{"compound": "HfTi2BaO6", "space_group": "P4/mmm", "method": "DFT (PBEsol)", "atomic volume [Å³/atom]": 11.6}